Computed values

Within r2SCAN, SnFe3Ta2 (P6_3/mmc) (remark: metallic, and in good metals electrons carry most of the heat) is found to have a bulk over shear modulus of 2.25, a longitudinal sound speed of 4.72 km/s, a transverse sound speed of 2.49 km/s, a mean sound speed of 2.79 km/s, a Debye temperature of 337 K and a minimum lattice thermal conductivity of 0.89 W/(m K). Within r2SCAN, Zn3Ag2Ba2 (C2/m) (remark: metallic, and in good metals electrons carry most of the heat) is found to have a bulk over shear modulus of 2.59, a longitudinal sound speed of 3.05 km/s, a transverse sound speed of 1.54 km/s, a mean sound speed of 1.73 km/s, a Debye temperature of 171 K and a minimum lattice thermal conductivity of 0.38 W/(m K). Ag5SeF2 (Cm) was studied in r2SCAN (remark: metallic, and in good metals electrons carry most of the heat), where its bulk over shear modulus equals 6.22, its longitudinal sound speed equals 3.16 km/s, its transverse sound speed equals 1.15 km/s, its mean sound speed equals 1.31 km/s, its Debye temperature equals 151 K and its minimum lattice thermal conductivity equals 0.46 W/(m K). MnNi2SbO6 (P1) was studied in r2SCAN+U, where its bulk over shear modulus equals 2.17, its longitudinal sound speed equals 7.02 km/s, its transverse sound speed equals 3.75 km/s, its mean sound speed equals 4.19 km/s, its Debye temperature equals 570 K and its minimum lattice thermal conductivity equals 1.7 W/(m K). Au2CuGeTe4 (I-4) was studied in r2SCAN+rVV10 (remark: metallic, and in good metals electrons carry most of the heat), where its bulk over shear modulus equals 3.74, its longitudinal sound speed equals 3.31 km/s, its transverse sound speed equals 1.47 km/s, its mean sound speed equals 1.66 km/s, its Debye temperature equals 162 K and its minimum lattice thermal conductivity equals 0.37 W/(m K). Within r2SCAN+rVV10, L-SbOF is found to have a bulk over shear modulus of 1.56, a longitudinal sound speed of 3.41 km/s, a transverse sound speed of 2.01 km/s, a mean sound speed of 2.22 km/s, a Debye temperature of 262 K and a minimum lattice thermal conductivity of 0.65 W/(m K). Within r2SCAN, Co4Si5 (P2_1/m) (remark: metallic, and in good metals electrons carry most of the heat) is found to have a bulk over shear modulus of 1.63, a longitudinal sound speed of 7.79 km/s, a transverse sound speed of 4.52 km/s, a mean sound speed of 5.02 km/s, a Debye temperature of 655 K and a minimum lattice thermal conductivity of 1.8 W/(m K). Au2Cu8Ni (C2/m) was studied in r2SCAN (remark: metallic, and in good metals electrons carry most of the heat), where its bulk over shear modulus equals 3.69, its longitudinal sound speed equals 4.39 km/s, its transverse sound speed equals 1.96 km/s, its mean sound speed equals 2.21 km/s, its Debye temperature equals 283 K and its minimum lattice thermal conductivity equals 0.86 W/(m K). Within r2SCAN, Ba2Ca3Al5Si5 (P-6m2) (remark: metallic, and in good metals electrons carry most of the heat) is found to have a bulk over shear modulus of 1.34, a longitudinal sound speed of 6.04 km/s, a transverse sound speed of 3.69 km/s, a mean sound speed of 4.08 km/s, a Debye temperature of 419 K and a minimum lattice thermal conductivity of 0.89 W/(m K). Ni13Er3B2 (P6/mmm) was studied in r2SCAN (remark: metallic, and in good metals electrons carry most of the heat), where its bulk over shear modulus equals 2.05, its longitudinal sound speed equals 5.48 km/s, its transverse sound speed equals 2.98 km/s, its mean sound speed equals 3.32 km/s, its Debye temperature equals 429 K and its minimum lattice thermal conductivity equals 1.2 W/(m K). C16H14K2N6O5 (C2) was studied in r2SCAN+rVV10, where its bulk over shear modulus equals 3.00, its longitudinal sound speed equals 3.69 km/s, its transverse sound speed equals 1.77 km/s, its mean sound speed equals 1.99 km/s, its Debye temperature equals 272 K and its minimum lattice thermal conductivity equals 0.85 W/(m K). Al3NiCa2 (P6_3/mmc) was studied in r2SCAN (remark: metallic, and in good metals electrons carry most of the heat), where its bulk over shear modulus equals 1.47, its longitudinal sound speed equals 6.48 km/s, its transverse sound speed equals 3.87 km/s, its mean sound speed equals 4.28 km/s, its Debye temperature equals 475 K and its minimum lattice thermal conductivity equals 1.1 W/(m K).